At the r²SCAN level, Ag8 Al2 Mg1 in C2/m shows a shortest Ag–Al distance of 2.75 angstrom and a shortest Mg–Ag distance of 2.83 angstrom. At the r²SCAN+rVV10 level, C4H6Cl2CuN2O2 in Pc shows a shortest O–H distance of 0.97 angstrom, a shortest N–H distance of 1.03 angstrom, a shortest C–H distance of 1.08 angstrom, a shortest C–O distance of 1.24 angstrom, a shortest C–N distance of 1.33 angstrom and a shortest Cu–O distance of 1.98 angstrom. According to r²SCAN+rVV10, ordered SnTe0.2Se0.8 in C2/m has a shortest Sn–Se distance of 2.93 angstrom and a shortest Sn–Te distance of 3.11 angstrom. According to r²SCAN, Al4 Ca3 Mg2 in C2/m has a nearest-neighbour spacing d(Al–Al) of 2.74 angstrom, a shortest Mg–Al distance of 2.87 angstrom and a shortest Ca–Al distance of 3.12 angstrom. According to r²SCAN, Fe4 Mn1 Si3 in Amm2 has a nearest-neighbour spacing d(Fe–Fe) of 2.32 angstrom, a shortest Fe–Si distance of 2.32 angstrom and a shortest Mn–Si distance of 2.40 angstrom. According to r²SCAN, Mn3 Si4 Ti2 in Cmce has a shortest Mn–Si distance of 2.28 angstrom and a shortest Ti–Si distance of 2.59 angstrom. At the r²SCAN level, SrAu in Cmcm shows a nearest-neighbour spacing d(Au–Au) of 2.96 angstrom and a shortest Sr–Au distance of 3.27 angstrom. According to r²SCAN, BaSrAuGe3 in Fmmm has a shortest Au–Ge distance of 2.50 angstrom, a nearest-neighbour spacing d(Ge–Ge) of 2.50 angstrom, a shortest Ba–Ge distance of 3.46 angstrom and a shortest Sr–Ge distance of 3.48 angstrom. According to r²SCAN+rVV10, Ag1 Ca1 Cl6 Cs2 in P4/mmm has a shortest Ag–Cl distance of 2.51 angstrom, a shortest Ca–Cl distance of 2.63 angstrom and a shortest Cs–Cl distance of 3.64 angstrom. At the r²SCAN level, Ag8 Y1 Zn4 in I4/mmm shows a nearest-neighbour spacing d(Zn–Zn) of 2.58 angstrom, a shortest Ag–Zn distance of 2.68 angstrom and a shortest Y–Ag distance of 3.24 angstrom. According to r²SCAN, Cs1 O8 P2 Pa1 in P-3 has a shortest P–O distance of 1.48 angstrom, a shortest Pa–O distance of 2.17 angstrom and a shortest Cs–O distance of 3.29 angstrom. According to r²SCAN, Fe2 Ge1 in I4/mmm has a nearest-neighbour spacing d(Fe–Fe) of 2.54 angstrom and a shortest Fe–Ge distance of 2.56 angstrom. According to r²SCAN+rVV10, Br1 Cl3 Cs2 Sn1 in I4mm has a shortest Sn–Cl distance of 2.75 angstrom, a shortest Sn–Br distance of 3.00 angstrom, a shortest Cs–Cl distance of 3.47 angstrom and a shortest Cs–Br distance of 3.48 angstrom. At the r²SCAN+U+rVV10 level, Hg1 I6 Np1 V1 in P312 shows a shortest V–I distance of 2.86 angstrom, a shortest Np–I distance of 3.00 angstrom and a shortest Hg–I distance of 3.64 angstrom. According to r²SCAN+U, Ge2 Ni1 O6 Zn1 in C2/c has a shortest Ge–O distance of 1.72 angstrom, a shortest Zn–O distance of 1.99 angstrom and a shortest Ni–O distance of 2.05 angstrom. At the r²SCAN level, Ca2 Ge1 In1 in Amm2 shows a shortest In–Ge distance of 2.75 angstrom and a shortest Ca–Ge distance of 3.16 angstrom. At the r²SCAN+rVV10 level, As3 In2 K2 in P2_1/c shows a nearest-neighbour spacing d(As–As) of 2.49 angstrom, a shortest In–As distance of 2.62 angstrom, a shortest K–As distance of 3.16 angstrom and a shortest K–In distance of 3.38 angstrom. According to r²SCAN, Ac1 F8 Li2 Pu1 in I-4 has a shortest Li–F distance of 1.90 angstrom, a shortest Pu–F distance of 2.37 angstrom and a shortest Ac–F distance of 2.48 angstrom. According to r²SCAN+rVV10, La6 Sb3 Se2 Te1 in C2/m has a shortest La–Se distance of 3.11 angstrom, a shortest La–Sb distance of 3.16 angstrom and a shortest La–Te distance of 3.22 angstrom. According to r²SCAN, Mg1 Zn6 Zr5 in Immm has a shortest Zr–Zn distance of 2.82 angstrom and a shortest Mg–Zn distance of 2.83 angstrom. According to r²SCAN+rVV10, Al1 S1 in C2/m has a shortest Al–S distance of 2.32 angstrom. At the r²SCAN level, Hf1 Mn2 in P6_3/mmc shows a nearest-neighbour spacing d(Mn–Mn) of 2.50 angstrom and a shortest Hf–Mn distance of 2.98 angstrom. At the r²SCAN level, Ca1 S1 in P6_3/mmc shows a shortest Ca–S distance of 2.86 angstrom. At the r²SCAN level, Ba2 Cu3 F12 Rh1 in R-3m shows a shortest Cu–F distance of 1.92 angstrom, a shortest Rh–F distance of 1.97 angstrom and a shortest Ba–F distance of 2.74 angstrom.